First-principles data

PET-OMAD-S (machine-learned potential) predicts that ZrCuGaAl in No. 47 has an incompressibility of 108 GPa.
DFT-PBEsol predicts that ordered CaHf0.5Zr0.5P2 in No. 10 has an incompressibility of 88 GPa.
DFT (LDA) gives MgHfF6 in No. 225 an incompressibility of 91 GPa.
DFT-PBEsol gives La2CoRh2Ni in No. 12 an incompressibility of 140 GPa.